HfMnO4 in P2/c by GGA-PBEsol (remark: not the ground state) → conduction-band effective mass 1.08 mₑ
orthorhombic La$_{2}$Sr$_{2}$O$_{5}$ in Cmce by vdW-DF-C09 → conduction-band effective mass 1.17 mₑ
Mg2Zn3Se2Te3 in R3m by HISS+SOC → conduction-band effective mass 0.17 mₑ
tetragonal BiYO$_{4}$ in I4$_{1}$/amd by HSE06 → conduction-band effective mass 0.34 mₑ